G0W0+BSE gives ordered Hf<sub>0.25</sub>Zr<sub>0.5</sub>Ti<sub>0.25</sub>O<sub>2</sub> [C222] (+3% biaxial strain parallel to (010), zero out-of-plane strain) a binding energy of the lowest Q = 0 exciton of 0.622 eV, an energy of the lowest optically active exciton of 3.955 eV and a n<sub>BSE</sub>(589 nm) of 2.200.
r²SCAN-L predicts that Ca<sub>2</sub>Rh<sub>3</sub>Pt [R-3m] has an E<sub>form</sub> of -0.61 eV per atom.
PBEsol predicts that GeSnO3 [R3m] (remark: doubtful: two programs disagree under PBEsol) has a cell volume per atom of 13.7 Å^3/atom.
r²SCAN+SOC predicts that Pd<sub>20</sub>AgAu<sub>3</sub> [I4/mmm] (+2.4% axial strain in the [110] direction) has a calculated VBM–CBM gap of 0.00 eV.